DFT results

## VSbO$_4$(010) surface (space group Pbcn)
r²SCAN+rVV10 results
remark: about 0.8 eV less on a face of like energy; the crystal distorts in a learned potential
semilocal electron affinity χ = E$_{vac}$ − E$_C$: 5.27 eV
ionisation energy I at the semilocal level: 7.59 eV

## AgZn$_2$InTe$_4$ (space group I$\bar{4}$2m)
r2SCAN results
γ_(001) for the most stable termination: 0.337 J/m2